At the r2SCAN level, monoclinic Pt₄Mg₈YCaSr₂ (space group Cm) shows a D(E) averaged from about 0.4 eV below to about 0.4 eV above E_F of 0.517 states/eV per atom and a SrCaMg₄Pt₂–SrYMg₄Pt₂ mixing energy (Amm2 endmembers as reference) of 0.797 meV per atom. According to r2SCAN, a neutral Mn vacancy defect in cubic MnIrBa₂O₆ (space group Fm3̄m) (supercell of 40 atoms) has a highest spin moment of any atom of 3.295 Bohr magnetons. According to r2SCAN, tetragonal Al₂NbTa₂ (space group P4/mbm) has a lattice parameter a of 6.962 Å, a c-axis length of 3.487 Å, a density of 9.999 g/cm^3, a mean nearest-neighbor separation of 2.593 Å and a minimum interatomic distance of 2.476 Å. According to r2SCAN, the (001) surface of Ag8Sn (space group I4/mmm) (8.1 Å film) (remark: doubtful) has a vacuum work function of 4.35 eV. At the r2SCAN level, a H substitutional on O (3-fold site) in hexagonal BaSi₄O₉ (space group P6̄c2) (sublattice concentration 1/18) (remark: doubtful) shows a substitution energy of 7.27 eV. At the vdW-DF-C09 level, triclinic In₄CoFe₃Ti₈ (space group P1) shows a calculated band-gap energy of 0.00 eV. According to PBEsol, cubic Co₆Ta₂B (space group Fm3̄m) has a compression modulus of 276 GPa. According to r2SCAN+D3(BJ), the (11-20) surface of ZnInPS (space group R3m) (12.0 Å film) has an ionization potential of 5.71 eV. At the SG4 level, TiIr4Zn2Ga (space group P4/mmm) shows a D(E) averaged from about 0.4 eV below to about 0.4 eV above E_F of 0.210 states/eV per atom. According to HSE06, a neutral S vacancy in Sc4As3S (space group Cmmm) (32-atom cell, from the pure elements) (remark: doubtful: it includes the strain energy of another functional's geometry) has a defect formation energy of 4.62 eV. At the r2SCAN level, a monoclinic CsO₃(100) slab (space group P2₁/c) (11.6 Å thick film) (remark: doubtful: the cells may differ in a second way, such as a distortion that only some of them made, so their differences needn't come from the stated change) shows a calculated band-gap energy of 0.25 eV. According to MS1, hexagonal TmH₃ (space group P6₃/mmc) (remark: doubtful: it includes the strain energy of another functional's geometry) has a ΔE_f of -0.63 eV per atom.